Computed values

HSE06 + spin-orbit coupling run on HgZn2Se3 (Cc, No. 9) finished: intrinsic carrier density at 900 K = 5.3e+15 per cm³
r2SCAN + spin-orbit coupling run on Sc3IrC4 (C2/m, No. 12) (remark: The undoped crystal's own electrons and holes change the coefficient by 10 μV/K or more up to 10²¹ per cm³ at 300 K, up to 10²¹ at 600 K and up to 10²¹ at 900 K, and the second set's often at heavier doping and lower temperature too. Those values hang on the overlap, and on giving electrons and holes the same relaxation time. r2SCAN can close a real gap) finished: intrinsic carrier density at room temperature = 4.8e+20 per cm³, intrinsic carrier density at 600 K = 6.7e+20 per cm³, intrinsic carrier density at 900 K = 9.2e+20 per cm³
r2SCAN + spin-orbit coupling run on Sr3Si2As4 (C2/c, No. 15) (remark: The undoped crystal's own electrons and holes change the coefficient by 10 μV/K or more up to 10¹⁸ per cm³ at 900 K, and the second set's often at heavier doping and lower temperature too. Those values hang on the gap, and on giving electrons and holes the same relaxation time. r2SCAN usually makes a gap too narrow. HSE06 gives these bands a gap of 1.47 eV) finished: intrinsic carrier density at 600 K = 8.1e+14 per cm³, intrinsic carrier density at 900 K = 9.3e+16 per cm³
r2SCAN + spin-orbit coupling run on ZrCuGeAs (P4/nmm, No. 129) (remark: The undoped crystal's own electrons and holes change the coefficient by 10 μV/K or more up to 10²¹ per cm³ at 300 K, up to 10²¹ at 600 K and up to 10²¹ at 900 K, and the second set's often at heavier doping and lower temperature too. Those values, of which some even have their sign reversed, hang on the overlap, and on giving electrons and holes the same relaxation time. r2SCAN can close a real gap) finished: intrinsic carrier density at room temperature = 4.6e+20 per cm³, intrinsic carrier density at 600 K = 5.2e+20 per cm³, intrinsic carrier density at 900 K = 6.1e+20 per cm³
r2SCAN + spin-orbit coupling run on HfPdSi (Pnma) (remark: The undoped crystal's own electrons and holes change the coefficient by 10 μV/K or more up to 10²⁰ per cm³ at 300 K, up to 10²¹ at 600 K and up to 10²¹ at 900 K, and the second set's often at heavier doping and lower temperature too. Those values, of which some even have their sign reversed, hang on the overlap, and on giving electrons and holes the same relaxation time. HSE06 gives these bands no gap) finished: intrinsic carrier density at room temperature = 1.1e+20 per cm³, intrinsic carrier density at 600 K = 1.8e+20 per cm³, intrinsic carrier density at 900 K = 3.2e+20 per cm³
r2SCAN + spin-orbit coupling run on HoSF (P4/nmm, No. 129) finished: intrinsic carrier density at 900 K = 2.1e+15 per cm³
HSE06 + spin-orbit coupling run on Ba2Cu2ZrS5 (C2/m, No. 12) finished: intrinsic carrier density at 600 K = 6.8e+15 per cm³, intrinsic carrier density at 900 K = 3.4e+17 per cm³
r2SCAN + spin-orbit coupling run on Sb3AsTe6 (P2_1/m, No. 11) (remark: The undoped crystal's own electrons and holes change the coefficient by 10 μV/K or more up to 10¹⁹ per cm³ at 300 K, up to 10²⁰ at 600 K and up to 10²⁰ at 900 K, and the second set's often at heavier doping and lower temperature too. Those values, of which some even have their sign reversed, hang on the gap, and on giving electrons and holes the same relaxation time. r2SCAN usually makes a gap too narrow. HSE06 gives these bands a gap of 0.28 eV) finished: intrinsic carrier density at room temperature = 1.4e+18 per cm³, intrinsic carrier density at 600 K = 1.6e+19 per cm³, intrinsic carrier density at 900 K = 5.3e+19 per cm³
r2SCAN + spin-orbit coupling run on Zr3N4 (Fd-3m) (remark: The undoped crystal's own electrons and holes change the coefficient by 10 μV/K or more up to 10¹⁸ per cm³ at 900 K, and the second set's often at heavier doping and lower temperature too. Those values hang on the gap, and on giving electrons and holes the same relaxation time. r2SCAN usually makes a gap too narrow. HSE06 gives these bands a gap of 1.59 eV) finished: intrinsic carrier density at 600 K = 9.4e+15 per cm³, intrinsic carrier density at 900 K = 4.3e+17 per cm³
HSE06 + spin-orbit coupling run on Ag2HgSiSe3S (Cm, No. 8) finished: intrinsic carrier density at 600 K = 2.1e+14 per cm³, intrinsic carrier density at 900 K = 2.3e+16 per cm³
r2SCAN + spin-orbit coupling run on PbSnS3 (Pnma) (remark: The undoped crystal's own electrons and holes change the coefficient by 10 μV/K or more up to 10¹⁸ per cm³ at 900 K, and the second set's often at heavier doping and lower temperature too. Those values hang on the gap, and on giving electrons and holes the same relaxation time. r2SCAN usually makes a gap too narrow. HSE06 gives these bands a gap of 1.56 eV) finished: intrinsic carrier density at 600 K = 1.5e+15 per cm³, intrinsic carrier density at 900 K = 1.3e+17 per cm³
r2SCAN + spin-orbit coupling run on Cd4Te2SeS (I-42m, No. 121) (remark: The undoped crystal's own electrons and holes change the coefficient by 10 μV/K or more up to 10¹⁸ per cm³ at 900 K, and the second set's often at heavier doping and lower temperature too. Those values hang on the gap, and on giving electrons and holes the same relaxation time. r2SCAN usually makes a gap too narrow. HSE06 gives these bands a gap of 1.16 eV) finished: intrinsic carrier density at 600 K = 5.5e+15 per cm³, intrinsic carrier density at 900 K = 1.5e+17 per cm³
r2SCAN + spin-orbit coupling run on BaMg4Ge3 (P4/mmm, No. 123) (remark: The undoped crystal's own electrons and holes change the coefficient by 10 μV/K or more up to 10²⁰ per cm³ at 300 K, up to 10²¹ at 600 K and up to 10²¹ at 900 K, and the second set's often at heavier doping and lower temperature too. Those values hang on the overlap, and on giving electrons and holes the same relaxation time. r2SCAN can close a real gap. HSE06 gives these bands no gap) finished: intrinsic carrier density at room temperature = 1.2e+20 per cm³, intrinsic carrier density at 600 K = 1.6e+20 per cm³, intrinsic carrier density at 900 K = 2.2e+20 per cm³
r2SCAN + spin-orbit coupling run on MgGaAlTe3Se (P1, No. 1) finished: intrinsic carrier density at 900 K = 1.4e+15 per cm³
HSE06 + spin-orbit coupling run on BaSb (P-62m, No. 189) finished: intrinsic carrier density at room temperature = 5.9e+14 per cm³, intrinsic carrier density at 600 K = 2.6e+17 per cm³, intrinsic carrier density at 900 K = 3e+18 per cm³
r2SCAN + spin-orbit coupling run on AlSiTe (R-3m, No. 166) (remark: The undoped crystal's own electrons and holes change the coefficient by 10 μV/K or more up to 10¹⁸ per cm³ at 900 K, and the second set's often at heavier doping and lower temperature too. Those values hang on the gap, and on giving electrons and holes the same relaxation time. r2SCAN usually makes a gap too narrow. HSE06 gives these bands a gap of 1.44 eV) finished: intrinsic carrier density at 600 K = 1.4e+15 per cm³, intrinsic carrier density at 900 K = 1e+17 per cm³